double perovskite RhZnLa2O6, neutral O vacancy
functional: r2SCAN
change of the net moment by a vacancy: -2.01 μB

trigonal Ir2BaO6 (P-31m), neutral O vacancy
functional: r2SCAN
change of the net moment by a vacancy: 0.00 μB

rhombohedral ZnMg4Se5 (R3m), neutral Mg vacancy
functional: r2SCAN
change of the net moment by a vacancy: 0.00 μB

Ni3TeO6 (R3), neutral Ni vacancy
functional: r2SCAN+U
change of the net moment by a vacancy: 0.00 μB

tetragonal Ni4Co4Fe (I4/mmm), neutral Co vacancy
functional: r2SCAN
change of the net moment by a vacancy: -1.28 μB

tetragonal Cd2HgMgSe4 (I-42m), neutral Cd vacancy
functional: r2SCAN+rVV10
change of the net moment by a vacancy: 0.00 μB

monoclinic Ga2Si2O7 (P21/c), neutral O vacancy
functional: r2SCAN
change of the net moment by a vacancy: 0.00 μB

Pd2S3 (Pmmn), neutral Pd vacancy
functional: r2SCAN+rVV10
change of the net moment by a vacancy: 0.00 μB

tetragonal Pd7Fe (I4/mmm), neutral Fe vacancy
functional: r2SCAN
change of the net moment by a vacancy: -3.21 μB

double perovskite IrMgLa2O6, neutral O vacancy
functional: r2SCAN
change of the net moment by a vacancy: 0.00 μB

triclinic UK4O5 (P-1), neutral O vacancy
functional: r2SCAN
change of the net moment by a vacancy: 1.99 μB

monoclinic Zn2La4N (C2/m), neutral N vacancy
functional: r2SCAN
change of the net moment by a vacancy: 0.00 μB

cubic Pb (Fm-3m), neutral vacancy
functional: r2SCAN+rVV10
change of the net moment by a vacancy: 0.00 μB

tetragonal Ga2SiTe (I-42d), neutral Ga vacancy
functional: r2SCAN+rVV10
change of the net moment by a vacancy: 0.00 μB

pyrochlore Sn2Tm2O7, neutral O vacancy
functional: HSE06
remark: 4f moments left out
change of the net moment by a vacancy: 0.00 μB

orthorhombic ScY2N3 (Immm), neutral N vacancy
functional: r2SCAN
change of the net moment by a vacancy: 0.00 μB

LaPt4Ga6 (P-6m2), neutral Ga vacancy
functional: r2SCAN
change of the net moment by a vacancy: 0.00 μB

YNi3 (R-3m), neutral Y vacancy
functional: r2SCAN
change of the net moment by a vacancy: 1.15 μB

hexagonal Rh12Na2Sb7 (P-6), neutral Sb vacancy
functional: r2SCAN
change of the net moment by a vacancy: 0.00 μB

orthorhombic Sc2Ba2O5 (Pbam), neutral Ba vacancy
functional: r2SCAN
remark: unsure
change of the net moment by a vacancy: 0.00 μB

orthorhombic MoYO3 (Pnma), neutral Mo vacancy
functional: r2SCAN+U
change of the net moment by a vacancy: 0.00 μB

tetragonal GaCu3S4 (I-42m), neutral S vacancy
functional: r2SCAN
change of the net moment by a vacancy: 0.00 μB

monoclinic W2LaRbO8 (C2/m), neutral O vacancy
functional: r2SCAN
change of the net moment by a vacancy: 0.00 μB

tetragonal AlBe2CuTe4 (I-42m), neutral Cu vacancy
functional: r2SCAN+rVV10
change of the net moment by a vacancy: 0.00 μB